Computed values

NbCoB [Pnma]
functional: r2SCAN
shear modulus μ: 160 GPa
Young's modulus: 401 GPa